Relaxed structures from a DFT study of Cu on Si's site at the 30° Shockley partial in Si (Fd-3m)

They can include metastable forms and reference structures, such as a clean host or a free molecule. Learned potentials proposed many of the starting structures, and made any amorphous part.

The defect in the perfect supercell (CuSi575, net moment 1 μB), relaxed in r2SCAN:
576
Lattice="20.0042 -18.8602 0 20.0042 18.8602 0 0 0 15.3993" pbc="T T T"
Si 22.223 -15.722 0
Si 22.224 -13.364 0.004
Si 17.78 -12.576 -0.001
Si 24.447 -12.578 0.008
Si 17.781 -10.218 0.002
Si 24.444 -10.221 0.013
Si 13.336 -9.431 -0.002
Si 20.004 -9.431 0.005
Si 26.666 -9.435 0.02
Si 13.337 -7.073 0
Si 20.004 -7.072 0.006
Si 26.637 -7.081 0.033
Si 15.559 -6.287 0.003
Si 22.227 -6.287 0.009
Si 8.891 -3.929 -0.001
Si 15.559 -3.929 0.003
Si 22.227 -3.929 0.005
Si 28.895 -3.941 -0.002
Si 11.114 -3.143 0.001
Si 17.782 -3.143 0.004
Si 24.45 -3.144 0.004
Si 11.113 -0.785 0.003
Si 17.781 -0.785 0.004
Si 24.45 -0.787 0.001
Si 6.666 -0.003 0.001
Si 13.336 0.001 0.005
Si 20.004 0 0.003
Si 6.665 2.354 0.004
Si 13.335 2.359 0.007
Si 20.004 2.358 0.002
Si 8.887 3.137 0.008
Si 15.558 3.145 0.005
Si 22.227 3.143 0
Si 8.886 5.492 0.013
Si 15.557 5.503 0.006
Si 11.108 6.27 0.018
Si 17.78 6.287 0.002
Si 11.107 8.621 0.028
Si 13.335 9.382 0.039
Si 28.849 -6.297 0.054
Si 18.89 -15.721 1.921
Si 18.891 -13.363 1.924
Si 25.558 -13.364 1.934
Si 14.447 -12.577 1.92
Si 21.113 -12.576 1.929
Si 14.448 -10.218 1.923
Si 21.113 -10.218 1.932
Si 27.778 -10.222 1.944
Si 10.003 -9.431 1.921
Si 16.67 -9.431 1.927
Si 23.335 -9.432 1.937
Si 10.004 -7.073 1.922
Si 16.671 -7.073 1.928
Si 23.324 -7.074 1.943
Si 12.226 -6.287 1.925
Si 18.893 -6.286 1.932
Si 32.214 -6.32 1.908
Si 32.224 -3.96 1.881
Si 5.556 -3.93 1.92
Si 12.225 -3.929 1.926
Si 18.892 -3.928 1.93
Si 25.561 -3.931 1.929
Si 34.441 -3.158 1.898
Si 7.779 -3.145 1.923
Si 14.448 -3.143 1.928
Si 21.116 -3.143 1.93
Si 27.786 -3.147 1.923
Si 1.106 -0.79 1.917
Si 7.778 -0.788 1.926
Si 14.447 -0.785 1.93
Si 21.115 -0.786 1.928
Si 27.785 -0.791 1.92
Si 34.447 -0.799 1.906
Si 3.33 -0.004 1.922
Si 10.001 -0.003 1.929
Si 16.67 0.001 1.93
Si 23.338 -0.001 1.926
Si 30.014 -0.026 1.896
Si 36.669 -0.007 1.912
Si 30.011 2.34 1.906
Si 3.331 2.354 1.925
Si 10 2.354 1.933
Si 16.669 2.359 1.931
Si 23.338 2.357 1.924
Si 36.672 2.351 1.917
Si 5.554 3.139 1.929
Si 12.224 3.137 1.936
Si 18.892 3.144 1.928
Si 25.561 3.142 1.921
Si 32.23 3.136 1.912
Si 12.223 5.492 1.942
Si 18.892 5.501 1.926
Si 25.561 5.499 1.921
Si 32.229 5.495 1.917
Si 7.776 6.281 1.938
Si 14.449 6.265 1.943
Si 21.114 6.287 1.923
Si 27.784 6.285 1.918
Si 21.114 8.644 1.921
Si 27.784 8.643 1.92
Si 9.995 9.421 1.948
Si 16.662 9.427 1.922
Si 23.337 9.429 1.92
Si 16.628 11.783 1.886
Si 23.336 11.787 1.917
Si 18.865 12.569 1.902
Si 25.56 12.573 1.92
Si 18.879 14.926 1.905
Si 21.106 15.712 1.913
Si 29.987 -7.082 1.962
Si 25.541 -6.288 1.954
Si 14.452 8.615 1.958
Si 20.003 -16.505 3.846
Si 15.558 -13.362 3.845
Si 17.781 -12.575 3.849
Si 11.114 -10.218 3.845
Si 13.337 -9.431 3.848
Si 8.892 -6.287 3.846
Si 8.891 -3.93 3.848
Si 28.895 -3.934 3.849
Si 35.556 -3.934 3.826
Si 31.12 -3.157 3.813
Si 4.442 -3.145 3.844
Si 4.443 -0.788 3.846
Si 31.119 -0.798 3.828
Si 37.783 -0.79 3.837
Si 26.674 -0.002 3.846
Si 33.34 -0.006 3.831
Si 26.673 2.355 3.845
Si 33.34 2.352 3.838
Si 22.226 3.143 3.85
Si 28.898 3.134 3.833
Si 35.562 3.14 3.841
Si 22.226 5.501 3.848
Si 28.897 5.494 3.839
Si 24.449 6.286 3.846
Si 31.118 6.284 3.842
Si 17.779 8.646 3.848
Si 24.449 8.643 3.845
Si 20.001 9.43 3.845
Si 26.672 9.429 3.844
Si 13.327 11.778 3.847
Si 19.989 11.787 3.831
Si 26.674 11.787 3.843
Si 15.547 12.569 3.828
Si 22.217 12.573 3.837
Si 22.222 14.93 3.838
Si 17.775 15.713 3.833
Si 20.001 18.857 3.842
Si 22.225 -15.719 3.85
Si 22.225 -13.361 3.854
Si 24.448 -12.575 3.858
Si 17.781 -10.217 3.852
Si 24.447 -10.218 3.862
Si 20.003 -9.431 3.857
Si 26.669 -9.433 3.868
Si 13.337 -7.073 3.85
Si 20 -7.073 3.86
Si 26.666 -7.075 3.872
Si 15.56 -6.286 3.854
Si 22.22 -6.287 3.867
Si 28.887 -6.291 3.883
Si 15.559 -3.928 3.854
Si 22.227 -3.929 3.856
Si 11.114 -3.144 3.851
Si 17.781 -3.141 3.856
Si 24.451 -3.144 3.854
Si 11.113 -0.787 3.854
Si 17.78 -0.783 3.856
Si 24.451 -0.787 3.851
Si 6.666 -0.002 3.85
Si 13.336 -0.001 3.857
Si 20.004 0 3.854
Si 6.667 2.355 3.854
Si 13.336 2.355 3.861
Si 20.003 2.358 3.853
Si 8.889 3.141 3.858
Si 15.56 3.137 3.861
Si 8.889 5.498 3.862
Si 15.561 5.491 3.867
Si 11.112 6.283 3.865
Si 17.78 6.287 3.852
Si 11.109 8.639 3.871
Si 13.332 9.423 3.867
Si 32.229 -3.93 5.745
Si 18.893 -15.717 5.771
Si 18.893 -13.36 5.774
Si 25.562 -13.359 5.783
Si 14.448 -12.574 5.77
Si 21.116 -12.573 5.779
Si 14.448 -10.216 5.773
Si 21.116 -10.216 5.782
Si 27.784 -10.215 5.792
Si 10.003 -9.431 5.77
Si 16.671 -9.43 5.777
Si 23.339 -9.43 5.787
Si 10.002 -7.073 5.772
Si 16.671 -7.072 5.78
Si 23.34 -7.073 5.79
Si 30.007 -7.072 5.805
Si 12.225 -6.287 5.775
Si 18.893 -6.286 5.785
Si 25.563 -6.287 5.797
Si 32.228 -6.286 5.774
Si 5.556 -3.93 5.768
Si 12.225 -3.929 5.777
Si 18.894 -3.928 5.78
Si 25.563 -3.93 5.779
Si 7.779 -3.144 5.772
Si 14.447 -3.143 5.779
Si 21.117 -3.143 5.781
Si 27.786 -3.145 5.775
Si 34.451 -3.144 5.753
Si 1.111 -0.786 5.767
Si 7.78 -0.786 5.775
Si 14.447 -0.785 5.782
Si 21.116 -0.786 5.778
Si 27.785 -0.788 5.771
Si 34.452 -0.787 5.758
Si 3.334 0 5.772
Si 10.002 0 5.779
Si 16.67 0.001 5.784
Si 23.339 0 5.776
Si 30.007 -0.002 5.753
Si 36.674 -0.001 5.762
Si 3.334 2.357 5.775
Si 10.002 2.358 5.783
Si 16.669 2.36 5.788
Si 23.339 2.357 5.774
Si 30.007 2.355 5.761
Si 36.675 2.357 5.766
Si 5.557 3.144 5.779
Si 12.224 3.145 5.785
Si 18.892 3.145 5.778
Si 25.562 3.142 5.77
Si 32.23 3.142 5.762
Si 12.224 5.502 5.791
Si 18.892 5.502 5.777
Si 25.561 5.5 5.77
Si 32.23 5.5 5.767
Si 7.78 6.288 5.787
Si 14.446 6.289 5.787
Si 21.115 6.287 5.773
Si 27.784 6.285 5.764
Si 14.445 8.646 5.794
Si 21.114 8.645 5.771
Si 27.784 8.643 5.767
Si 10.003 9.431 5.796
Si 16.667 9.432 5.774
Si 23.337 9.43 5.769
Si 16.668 11.789 5.754
Si 23.338 11.787 5.76
Si 18.891 12.574 5.761
Si 25.561 12.573 5.766
Si 18.892 14.932 5.758
Si 21.115 15.717 5.764
Si 20.007 -16.501 7.696
Si 22.229 -15.715 7.7
Si 15.56 -13.358 7.695
Si 22.23 -13.357 7.703
Si 17.783 -12.572 7.699
Si 24.453 -12.571 7.708
Si 11.114 -10.216 7.695
Si 17.784 -10.215 7.702
Si 24.455 -10.213 7.712
Si 13.336 -9.43 7.698
Si 20.007 -9.429 7.707
Si 26.678 -9.427 7.718
Si 13.336 -7.073 7.7
Si 20.01 -7.072 7.71
Si 26.684 -7.069 7.723
Si 8.889 -6.287 7.696
Si 15.558 -6.286 7.704
Si 22.236 -6.286 7.716
Si 28.909 -6.284 7.738
Si 8.89 -3.929 7.698
Si 15.559 -3.929 7.704
Si 22.229 -3.929 7.706
Si 28.899 -3.928 7.702
Si 35.567 -3.924 7.678
Si 4.448 -3.142 7.694
Si 11.113 -3.142 7.702
Si 17.782 -3.143 7.705
Si 24.452 -3.144 7.705
Si 31.119 -3.135 7.667
Si 4.447 -0.784 7.696
Si 11.114 -0.784 7.704
Si 17.782 -0.786 7.706
Si 24.451 -0.787 7.701
Si 31.118 -0.779 7.679
Si 37.789 -0.783 7.687
Si 0.003 0.002 7.692
Si 6.67 0.002 7.7
Si 13.336 0.004 7.707
Si 20.005 0.001 7.703
Si 26.673 -0.002 7.697
Si 33.342 0.003 7.682
Si 6.67 2.36 7.704
Si 13.335 2.363 7.711
Si 20.005 2.359 7.702
Si 26.673 2.356 7.695
Si 33.342 2.36 7.687
Si 8.892 3.147 7.707
Si 22.227 3.144 7.699
Si 28.893 3.147 7.684
Si 35.564 3.145 7.691
Si 15.556 3.154 7.712
Si 8.893 5.505 7.712
Si 15.554 5.516 7.718
Si 22.227 5.501 7.698
Si 28.894 5.503 7.69
Si 11.115 6.295 7.716
Si 17.78 6.29 7.702
Si 24.45 6.287 7.695
Si 31.118 6.286 7.692
Si 17.78 8.647 7.699
Si 24.45 8.644 7.694
Si 11.115 8.653 7.723
Si 13.336 9.443 7.72
Si 20.004 9.432 7.696
Si 26.673 9.428 7.693
Si 13.343 11.8 7.7
Si 20.017 11.789 7.68
Si 26.671 11.786 7.693
Si 15.565 12.58 7.681
Si 22.235 12.575 7.686
Si 22.231 14.932 7.688
Si 17.785 15.72 7.684
Si 18.896 -15.713 9.62
Si 18.896 -13.356 9.624
Si 25.566 -13.354 9.633
Si 14.448 -12.573 9.62
Si 21.119 -12.57 9.628
Si 14.448 -10.215 9.623
Si 21.121 -10.213 9.632
Si 27.794 -10.207 9.643
Si 10.002 -9.431 9.621
Si 16.671 -9.43 9.626
Si 23.345 -9.427 9.637
Si 10.001 -7.073 9.622
Si 16.671 -7.072 9.628
Si 23.355 -7.071 9.643
Si 12.224 -6.287 9.625
Si 18.894 -6.286 9.631
Si 32.257 -6.263 9.639
Si 5.557 -3.929 9.62
Si 12.225 -3.929 9.626
Si 18.894 -3.929 9.63
Si 25.566 -3.929 9.63
Si 32.232 -3.909 9.588
Si 7.78 -3.142 9.623
Si 14.447 -3.142 9.628
Si 21.117 -3.143 9.63
Si 27.788 -3.145 9.628
Si 34.459 -3.135 9.602
Si 1.116 -0.782 9.617
Si 7.781 -0.783 9.626
Si 14.447 -0.784 9.63
Si 21.116 -0.785 9.628
Si 27.785 -0.786 9.622
Si 34.457 -0.779 9.605
Si 3.338 0.004 9.621
Si 10.003 0.004 9.629
Si 16.67 0.002 9.63
Si 23.339 0 9.626
Si 30.001 0.015 9.598
Si 36.679 0.005 9.612
Si 3.338 2.361 9.625
Si 10.004 2.364 9.633
Si 16.67 2.36 9.631
Si 23.339 2.358 9.624
Si 30.004 2.368 9.608
Si 36.678 2.362 9.616
Si 5.56 3.148 9.629
Si 18.893 3.145 9.627
Si 25.561 3.143 9.621
Si 32.23 3.145 9.613
Si 12.225 3.155 9.636
Si 12.225 5.517 9.644
Si 18.893 5.503 9.626
Si 25.561 5.5 9.62
Si 32.23 5.502 9.617
Si 7.785 6.295 9.638
Si 14.442 6.316 9.647
Si 21.116 6.288 9.623
Si 27.784 6.285 9.618
Si 21.116 8.645 9.621
Si 27.784 8.643 9.62
Si 16.671 9.439 9.626
Si 23.339 9.43 9.619
Si 16.704 11.793 9.588
Si 23.338 11.788 9.617
Si 18.917 12.579 9.603
Si 25.561 12.573 9.62
Si 18.903 14.936 9.607
Si 21.123 15.721 9.613
Si 30.016 -9.415 9.652
Si 30.034 -7.057 9.671
Si 25.586 -6.285 9.654
Si 14.437 8.687 9.662
Si 20.008 -16.498 11.546
Si 22.231 -15.712 11.55
Si 15.561 -13.358 11.545
Si 17.784 -12.572 11.549
Si 11.114 -10.217 11.546
Si 13.336 -9.431 11.548
Si 13.336 -7.073 11.55
Si 8.89 -6.287 11.547
Si 8.891 -3.929 11.548
Si 35.586 -3.915 11.52
Si 4.446 -3.142 11.545
Si 31.114 -3.104 11.499
Si 4.447 -0.784 11.547
Si 31.115 -0.755 11.519
Si 37.794 -0.777 11.536
Si 0.007 0.006 11.542
Si 26.673 -0.001 11.547
Si 33.343 0.005 11.53
Si 26.672 2.357 11.545
Si 33.343 2.362 11.537
Si 22.227 3.144 11.549
Si 28.895 3.141 11.541
Si 35.566 3.145 11.541
Si 22.227 5.501 11.548
Si 28.895 5.499 11.544
Si 24.45 6.286 11.546
Si 31.118 6.285 11.543
Si 17.781 8.647 11.55
Si 24.449 8.644 11.545
Si 20.004 9.431 11.546
Si 26.672 9.429 11.545
Si 20.004 11.789 11.541
Si 26.672 11.787 11.545
Si 15.611 12.591 11.506
Si 22.227 12.574 11.543
Si 22.227 14.932 11.542
Si 17.798 15.729 11.53
Si 22.232 -13.354 11.553
Si 24.456 -12.568 11.558
Si 17.783 -10.215 11.551
Si 24.46 -10.209 11.562
Si 20.006 -9.429 11.555
Si 26.687 -9.421 11.571
Si 20.006 -7.072 11.556
Si 26.717 -7.064 11.586
Si 15.559 -6.287 11.552
Si 22.23 -6.286 11.559
Si 28.968 -6.282 11.63
Si 15.559 -3.929 11.553
Si 22.229 -3.928 11.555
Si 28.906 -3.927 11.553
Si 11.113 -3.143 11.551
Si 17.782 -3.143 11.554
Si 24.452 -3.144 11.554
Si 11.114 -0.785 11.553
Si 17.782 -0.785 11.554
Si 24.451 -0.786 11.55
Si 6.67 0.004 11.551
Si 13.336 0.002 11.555
Si 20.004 0.001 11.552
Si 6.672 2.363 11.554
Si 13.336 2.361 11.557
Si 20.004 2.358 11.552
Si 15.558 3.148 11.555
Si 8.895 3.154 11.558
Si 8.899 5.515 11.563
Si 15.557 5.507 11.558
Si 11.12 6.317 11.57
Si 17.781 6.29 11.551
Si 11.124 8.685 11.586
Si 13.331 9.525 11.6
Si 13.386 11.919 11.59
Si 32.229 -3.992 13.34
Si 34.434 -3.161 13.43
Si 34.449 -0.794 13.45
Si 18.893 -15.718 13.47
Si 18.893 -13.36 13.474
Si 25.563 -13.357 13.483
Si 14.448 -12.575 13.47
Si 21.117 -12.574 13.478
Si 14.448 -10.217 13.473
Si 21.117 -10.216 13.48
Si 27.789 -10.211 13.499
Si 10.002 -9.431 13.471
Si 16.671 -9.431 13.476
Si 23.341 -9.429 13.485
Si 30.013 -9.406 13.519
Si 10.002 -7.073 13.472
Si 16.671 -7.073 13.477
Si 23.341 -7.072 13.483
Si 12.225 -6.287 13.475
Si 18.893 -6.286 13.48
Si 25.566 -6.286 13.49
Cu 32.229 -6.298 13.467
Si 5.556 -3.929 13.47
Si 12.225 -3.929 13.476
Si 18.893 -3.928 13.479
Si 25.563 -3.929 13.479
Si 7.779 -3.143 13.473
Si 14.447 -3.143 13.478
Si 21.116 -3.143 13.479
Si 27.786 -3.146 13.475
Si 1.111 -0.786 13.468
Si 7.78 -0.785 13.475
Si 14.447 -0.785 13.479
Si 21.116 -0.785 13.477
Si 27.784 -0.789 13.471
Si 3.334 0 13.472
Si 10.002 0.001 13.478
Si 16.67 0.002 13.479
Si 23.339 0 13.475
Si 30.008 -0.007 13.46
Si 36.673 -0.005 13.46
Si 3.335 2.358 13.475
Si 10.002 2.36 13.481
Si 16.669 2.36 13.479
Si 23.338 2.357 13.474
Si 30.007 2.353 13.466
Si 36.673 2.355 13.466
Si 5.558 3.144 13.479
Si 12.225 3.147 13.482
Si 18.892 3.144 13.477
Si 25.561 3.143 13.471
Si 32.229 3.139 13.464
Si 12.224 5.506 13.487
Si 18.892 5.502 13.475
Si 25.561 5.5 13.47
Si 32.229 5.498 13.468
Si 7.782 6.29 13.489
Si 14.446 6.295 13.481
Si 21.115 6.287 13.473
Si 27.784 6.285 13.469
Si 21.115 8.645 13.471
Si 27.784 8.643 13.47
Si 14.442 8.655 13.488
Si 16.667 9.433 13.473
Si 23.338 9.43 13.47
Si 16.661 11.79 13.459
Si 23.337 11.788 13.468
Si 18.887 12.573 13.466
Si 25.56 12.573 13.47
Si 18.89 14.93 13.461
Si 21.114 15.716 13.466
Si 30.058 -7.048 13.616
Si 31.138 -3.218 15.32
Si 15.47 12.548 15.348
Si 20 -16.509 15.395
Si 15.557 -13.364 15.395
Si 11.114 -10.218 15.395
Si 8.891 -6.287 15.397
Si 35.532 -3.952 15.364
Si 4.443 -3.145 15.395
Si 4.444 -0.788 15.397
Si 31.125 -0.833 15.363
Si 37.776 -0.798 15.386
Si 26.673 -0.002 15.396
Si 33.338 -0.018 15.378
Si 33.338 2.345 15.386
Si 26.672 2.355 15.395
Si 28.895 3.139 15.39
Si 35.561 3.136 15.391
Si 22.226 5.501 15.398
Si 28.896 5.498 15.393
Si 24.449 6.286 15.396
Si 31.118 6.284 15.393
Si 17.779 8.644 15.397
Si 24.449 8.644 15.395
Si 20.002 9.43 15.396
Si 26.672 9.429 15.394
Si 13.232 11.707 15.357
Si 20 11.787 15.39
Si 26.672 11.787 15.395
Si 22.224 12.573 15.393
Si 22.224 14.93 15.391
Si 17.758 15.702 15.379
Si 19.997 18.852 15.391
